First-principles data

crystal  space group  theory  V/N [Å³/atom]
Y$_{4}$MgN$_{3}$  P6$_{3}$/mmc  r²SCAN  18